Computed values

Sc2GaAlN4 (scandium gallium aluminum nitride) (I-4, No. 82), neutral vacancy on the gallium sublattice (V(Ga)), 32-atom cell | DFT (r2SCAN) | largest spin moment on one atom: 0.182 μB
Sr2MnO4 (strontium manganese oxide) (I4/mmm, No. 139), neutral antisite manganese on the strontium sublattice (Mn(Sr)), 28-atom cell | DFT (r2SCAN) (remark: doubtful: two programs disagree under PBEsol) | largest spin moment on one atom: 4.484 μB
TiFeCl6 (titanium iron chloride) (R3, No. 146) | HSEsol | largest spin moment on one atom: 3.624 μB
K2NiF4 (I4/mmm) | DFT (r2SCAN) | largest spin moment on one atom: 1.724 μB [expt.: ordered moment = 2 μB (K2NiF4 type, for Ni)]
libethenite (HCu2PO5) | DFT (LDA) | largest spin moment on one atom: 0.000 μB
VNbO4 (Pmma) | DFT (r2SCAN) | largest spin moment on one atom: 1.622 μB
HfTi2VO8 (P2/m) | DFT (PBEsol) | largest spin moment on one atom: 0.953 μB
FeCaOS (P6_3mc, No. 186) | hybrid DFT (HSE06) (remark: not the ground state) | largest spin moment on one atom: 3.244 μB